Formula; Case; Theory; Remark; Result
formation of adsorbed atomic Al and adsorbed N(CH3)2 from Al(N(CH3)2)* on W(110); -; rev-vdW-DF2; -; "Al-N bond length in the transition state (breaking bond) 2.88 Å; rigid-slab imaginary frequency at the first-order saddle point, given as a positive number 101 cm⁻¹; net atomic Bader charges summed over the adsorbate in the transition state 0.26 e; ΔE_ZPE‡ for the forward reaction -0.04 eV"
the reaction Al(N(CH3)2)(acac)* → Al(acac)* + N(CH3)2* on Al/Ni-terminated NiAl(110); acac: acetylacetonate; rev-vdW-DF2; -; "Al-N bond length in the transition state (breaking bond) 4.06 Å; rigid-slab imaginary frequency at the first-order saddle point, given as a positive number 14 cm⁻¹; net atomic Bader charges summed over the adsorbate in the transition state 0.27 e; ΔE_ZPE‡ for the forward reaction -0.05 eV"
Al(Me-amd)Cl2(a) → AlCl2(a) + Me-amd(a) over Al3Sc(111) with Al/Sc termination; Me-amd: N,N'-dimethylacetamidinate; rev-vdW-DF2; -; "Al-N bond length in the transition state (breaking bond) 2.75 Å; rigid-slab imaginary frequency at the first-order saddle point, given as a positive number 138 cm⁻¹; net atomic Bader charges summed over the adsorbate in the transition state -1.42 e; ΔE_ZPE‡ for the forward reaction -0.01 eV"
reaction Al(CH3CH(CH2)CH3)(Me-amd)* → Al(CH3CH(CH2)CH3)* + Me-amd* on Al-terminated θ-CuAl2(001); Me-amd: N,N'-dimethylacetamidinate; rev-vdW-DF2; "the saddle has no imaginary mode on a rigid slab; DFT didn't follow the whole path"; "Al-N bond length in the transition state (breaking bond) 3.49 Å; ΔE_ZPE‡ for the forward reaction -0.04 eV"
the reaction Al(N(CH3)2)* → Al* + N(CH3)2* on Mo(110); -; rev-vdW-DF2; -; "Al-N bond length in the transition state (breaking bond) 2.75 Å; rigid-slab imaginary frequency at the first-order saddle point, given as a positive number 142 cm⁻¹; net atomic Bader charges summed over the adsorbate in the transition state 0.11 e; ΔE_ZPE‡ for the forward reaction -0.04 eV"
the reaction Al(N(CH3)2)(acac)* → Al(acac)* + N(CH3)2* on Al-terminated RuAl(100); acac: acetylacetonate; rev-vdW-DF2; -; "Al-N bond length in the transition state (breaking bond) 3.47 Å; rigid-slab imaginary frequency at the first-order saddle point, given as a positive number 59 cm⁻¹; net atomic Bader charges summed over the adsorbate in the transition state -2.52 e; ΔE_ZPE‡ for the forward reaction -0.09 eV"
decomposition of surface-bound Al(CH3CH(CH2)CH3)(Me-amd) to adsorbed Al(CH3CH(CH2)CH3) and adsorbed N,N'-dimethylacetamidinate on the Al/Rh-terminated (110) face of RhAl; Me-amd: N,N'-dimethylacetamidinate; rev-vdW-DF2; DFT didn't follow the whole path; "Al-N bond length in the transition state (breaking bond) 2.79 Å; rigid-slab imaginary frequency at the first-order saddle point, given as a positive number 60 cm⁻¹; net atomic Bader charges summed over the adsorbate in the transition state 0.17 e; ΔE_ZPE‡ for the forward reaction 0.01 eV"
the reaction Al(N(CH3)2)3Br* → Al(N(CH3)2)2Br* + N(CH3)2* on Al-terminated Al3Ti(110); -; rev-vdW-DF2; -; "Al-N bond length in the transition state (breaking bond) 2.89 Å; rigid-slab imaginary frequency at the first-order saddle point, given as a positive number 62 cm⁻¹; net atomic Bader charges summed over the adsorbate in the transition state -1.64 e; ΔE_ZPE‡ for the forward reaction -0.07 eV"
decomposition of surface-bound Al(CH3CH(CH2)CH3)(Me-amd) to adsorbed Al(CH3CH(CH2)CH3) and adsorbed N,N'-dimethylacetamidinate on the Al/Co-terminated (110) face of CoAl; Me-amd: N,N'-dimethylacetamidinate; rev-vdW-DF2; -; "Al-N bond length in the transition state (breaking bond) 2.62 Å; rigid-slab imaginary frequency at the first-order saddle point, given as a positive number 50 cm⁻¹; net atomic Bader charges summed over the adsorbate in the transition state 0.20 e; ΔE_ZPE‡ for the forward reaction 0.00 eV"
decomposition of surface-bound Al(N(CH3)2)(Me-amd) to adsorbed Al(N(CH3)2) and adsorbed N,N'-dimethylacetamidinate on the Al/Ir-terminated (110) face of IrAl; Me-amd: N,N'-dimethylacetamidinate; rev-vdW-DF2; DFT didn't follow the whole path; "Al-N bond length in the transition state (breaking bond) 2.92 Å; rigid-slab imaginary frequency at the first-order saddle point, given as a positive number 47 cm⁻¹; net atomic Bader charges summed over the adsorbate in the transition state 0.39 e; ΔE_ZPE‡ for the forward reaction -0.03 eV"
formation of adsorbed atomic Al and adsorbed N(CH3)3 from Al(N(CH3)3)* on Ni(111); -; rev-vdW-DF2; -; "Al-N bond length in the transition state (breaking bond) 3.50 Å; rigid-slab imaginary frequency at the first-order saddle point, given as a positive number 41 cm⁻¹; net atomic Bader charges summed over the adsorbate in the transition state 1.01 e; ΔE_ZPE‡ for the forward reaction -0.08 eV"
surface reaction AlH2(N(CH3)3)(ads) → AlH2(ads) + N(CH3)3(ads) on Cu(111); -; rev-vdW-DF2; -; "Al-N bond length in the transition state (breaking bond) 3.48 Å; rigid-slab imaginary frequency at the first-order saddle point, given as a positive number 57 cm⁻¹; net atomic Bader charges summed over the adsorbate in the transition state 0.62 e; ΔE_ZPE‡ for the forward reaction -0.07 eV"